compound  case  theory  remark  result
bare α-Al2O3(0001)  surface O atom (bonded to 3 Al, and to Si of the adsorbate; 0.1 Å above the adsorbate-free surface's top heavy atom; one of 3 alike) beside reacted Si2Cl6 (split into Cl5Si2 (on Al and O) and Cl (on Al)), coverage 0.73 per nm²  PBEsol ΔSCF on r2SCAN+rVV10 geometries  its lab check passed, but had no case like this; other products may be lower  O 1s BE (vs. E_vac of the adsorbate-free surface, one-point calibration to experiment) 536.82 eV; O 1s BE shift from the substrate signal 1.36 eV
non-crystalline InGaZnO4 carrying 6.9 OH per nm² of surface  surface O atom (bonded to H and Ga, and to Mg of the adsorbate; accepting an H bond from O; 0.8 Å below the adsorbate-free surface's top heavy atom) beside the adsorbed product of the step O-Mg(C5H5)* + H2O → O-Mg(OH)* + CpH (earlier: MgCp2 binds at O-H and loses Cp as CpH), adsorbed at an areal density of 0.86/nm²  PBEsol ΔSCF on r2SCAN+rVV10 geometries  its lab check passed, but had no case like this; one small patch, and a learned potential made the glass; the surface is metastable, as it has a lower form; the product may have lower forms  O 1s BE (vs. E_vac of the adsorbate-free surface, one-point calibration to experiment) 537.44 eV; O 1s BE shift from the substrate signal 2.80 eV
hydroxylated (-111) surface of monoclinic HfO2 with 2.3 terminal and 2.3 bridging OH groups per nm²  surface O atom (bonded to H and 2 Hf; 0.3 Å below the adsorbate-free surface's top heavy atom) beside intact adsorbed aniline, adsorbed at an areal density of 0.76/nm²  HSE06 ΔSCF on r2SCAN+rVV10 geometries  its lab check passed, but had no case like this  O 1s BE (vs. E_vac of the adsorbate-free surface, one-point calibration to experiment) 536.36 eV; O 1s BE shift from the substrate signal 1.16 eV
non-crystalline SiO2 carrying 4.1 OH per nm² of surface  surface O atom (bonded to H and Si, and to Ti of the adsorbate; 0.4 Å below the adsorbate-free surface's top heavy atom) beside intact adsorbed TiF4, adsorbed at an areal density of 0.69/nm²  PBEsol ΔSCF on r2SCAN+rVV10 geometries  its lab check passed, but had no case like this; one small patch, and a learned potential made the glass; the surface is metastable, as it has a lower form  O 1s BE (vs. E_vac of the adsorbate-free surface, one-point calibration to experiment) 539.42 eV; O 1s BE shift from the substrate signal 1.26 eV
Si(100)-(2×1), with one F on each dimer atom  O atom (in OH; bonded to H, and to Si of the surface; accepting an H bond from O) of reacted H2O2 (split into 2 × OH (on Si)), coverage 0.85 per nm²  r2SCAN ΔSCF on r2SCAN+rVV10 geometries  other products may be lower  O 1s BE (vs. E_vac of the adsorbate-free surface, one-point calibration to experiment) 539.27 eV